crystal; space group; theory; theoretical band gap [eV]
Ba6P2NF3; C2/m; DFT-HSE06; 1.71